DFT results

| formula | space group | functional | excess of the least direct gap over the band gap by DD-r2SCANH [eV] |
|---|---|---|---|
| MoWS<sub>4</sub> | P-6m2 | DD-r2SCANH with spin-orbit coupling | 0.45 |
| ZnCN<sub>2</sub> | R-3m | DD-r2SCANH with spin-orbit coupling | 1.26 |
| KVMoO6 | R3m | DD-r2SCANH with spin-orbit coupling | 0.18 |
| Mg3As2 | Fdd2 | DD-r2SCANH with spin-orbit coupling | 0.00 |
| ZrO<sub>2</sub> | P4<sub>2</sub>/nmc | DD-r2SCANH with spin-orbit coupling | 0.08 |
| layered alpha-AlLiO<sub>2</sub> | - | DD-r2SCANH | 0.10 |
| WBaSiN<sub>4</sub> | P6<sub>3</sub> | DD-r2SCANH with spin-orbit coupling | 0.09 |
| InLiSeS | F-43m | DD-r2SCANH with spin-orbit coupling | 0.00 |
| LaNF | C2/m | DD-r2SCANH with spin-orbit coupling | 0.18 |
| AlInN<sub>2</sub> | I-42d | DD-r2SCANH with spin-orbit coupling | 0.00 |
| GaAl4As5 | P3m1 | DD-r2SCANH with spin-orbit coupling | 0.00 |
| MgNaRbCl<sub>4</sub> | P2<sub>1</sub>/c | DD-r2SCANH with spin-orbit coupling | 0.00 |